DFT results

DFT (r2SCAN) predicts that the (110) surface of HgTe in F-43m (6.9 Å film) has a surface energy of 0.2 J/m2. DFT (PBEsol) predicts that the (001) face of alpha-strontium disilicide (film thickness 6.6 Å) (remark: doubtful: it includes the strain energy of another functional's geometry) has a surface energy of 0.9 J/m2. DFT (r2SCAN) predicts that the (0001) surface of Fe3Sn in P63/mmc (4.3 Å film) (remark: doubtful: it includes the strain energy of another functional's geometry) has a surface energy of 1.3 J/m2. Experimentally, Sn (I41/amd) has a mean surface energy of 0.68 J/m² (at the melting point). SevenNet-l3i5 (machine-learned potential) gives the (001) face of beta-tin in I41/amd (film thickness 4.0 Å) a surface energy of 0.3 J/m2. PBE+D3(BJ) gives the (010) face of In3PSb2 in Imm2 (film thickness 20.1 Å) (remark: doubtful: it includes the strain energy of another functional's geometry) a surface energy of 0.5 J/m2. DFT (PBEsol) gives the (100) face of LaRhGe3 in I4mm (film thickness 4.4 Å) a surface energy of 1.2 J/m2. PBEsol+D3(BJ) predicts that the (11-20) face of RbLaF4 in R-3m (film thickness 8.3 Å) has a surface energy of 0.7 J/m2. DFT (PBE) predicts that the (010) surface of KCO2 in Pbam (5.5 Å film) has a surface energy of 1.3 J/m2. DFT (PBE) gives the (001) face of delta′-dititanium nitride (film thickness 6.6 Å) (remark: doubtful: it includes the strain energy of another functional's geometry) a surface energy of 1.8 J/m2. MACE-MPA-0 (machine-learned potential) predicts that the (110) face of InTl2GaSe4 in P2/m (film thickness 13.6 Å) has a surface energy of -0.1 J/m2. DFT (PBEsol) gives the (010) surface of NiAl3 in P21/m (4.3 Å film) a surface energy of 1.4 J/m2. EAM (force field) gives the (110) face of CuAl3 in P4/mmm (film thickness 5.9 Å) a surface energy of 1.1 J/m2. DFT (PBE) gives the (11-20) surface of Cs2O in R-3m (10.7 Å film) a surface energy of 0.1 J/m2. DFT (PBE) gives the (001) face of trirutile magnesium tantalate (film thickness 18.5 Å) a surface energy of 1.9 J/m2. PET-OMat-S (machine-learned potential) predicts that the (110) face of Na2CdPb in F-43m (film thickness 8.0 Å) has a surface energy of 0.3 J/m2. WC gives the (001) surface of ZrTiN2 in Pmmn (12.4 Å film) (remark: doubtful: it includes the strain energy of another functional's geometry) a surface energy of 2.9 J/m2. DFT (PBEsol) predicts that the (001) surface of rock-salt SnTe in Fm-3m (16.0 Å film) (remark: doubtful: it includes the strain energy of another functional's geometry) has a surface energy of 0.2 J/m2. MACE-MPA-0 (machine-learned potential) gives the (100) face of HfSnO4 in C2/m (film thickness 15.8 Å) a surface energy of 1.3 J/m2. DFT-LDA predicts that the (11-20) surface of MgZnO2 in P3m1 (6.5 Å film) (remark: doubtful: it includes the strain energy of another functional's geometry) has a surface energy of 1.5 J/m2. DFT (PBEsol) gives the (100) face of Sr2HfZrO6 in I4/m (film thickness 11.5 Å) a surface energy of 1.2 J/m2. SevenNet-l3i5 (machine-learned potential) predicts that the (110) face of inverse Heusler Mn2CoSi in F-43m (film thickness 6.0 Å) has a surface energy of 2.0 J/m2. revTPSS predicts that the (001) face of SnOS in P213 (film thickness 11.5 Å) (remark: doubtful: it includes the strain energy of another functional's geometry) has a surface energy of 0.8 J/m2. DFT (PBEsol) predicts that the (100) face of CeCo2Si2 in I4/mmm (film thickness 3.9 Å) has a surface energy of 1.9 J/m2. MACE-MPA-0+D3(BJ) (machine-learned potential) predicts that the (001) face of indium monoselenide in Pnnm (film thickness 10.3 Å) has a surface energy of 0.6 J/m2. DFT (PBEsol) gives the (100) surface of HfMoSi in Pnma (13.8 Å film) a surface energy of 3.2 J/m2. LDA (VWN) gives the (100) face of Lu2Pd2In in P4/mbm (film thickness 3.8 Å) (remark: doubtful: it includes the strain energy of another functional's geometry) a surface energy of 1.6 J/m2. PET-OMAD-S (machine-learned potential) predicts that the (100) face of SnSi2CGe2 in Imm2 (film thickness 7.7 Å) has a surface energy of 1.2 J/m2. DFT (PBE) gives the (11-20) surface of SrPbF4 in R-3m (6.2 Å film) (remark: doubtful: it includes the strain energy of another functional's geometry) a surface energy of 0.4 J/m2. optB88-vdW gives the (0001) face of Nb3Te4 in P63/m (film thickness 3.6 Å) (remark: doubtful: it includes the strain energy of another functional's geometry) a surface energy of 0.5 J/m2. SevenNet-l3i5 (machine-learned potential) predicts that the (100) face of mercuric sulfate in Pmn21 (film thickness 13.1 Å) has a surface energy of 0.2 J/m2. Experiment gives Ta (bcc, Im-3m) a mean surface energy of 2.9 J/m² (value for 0 K). EAM (force field) gives the (110) face of tantalum metal in Im-3m (film thickness 9.4 Å) a surface energy of 2.0 J/m2. DFT-LDA predicts that the (001) face of manganese disulfide in Pa-3 (film thickness 11.0 Å) (remark: doubtful: it includes the strain energy of another functional's geometry) has a surface energy of 1.5 J/m2.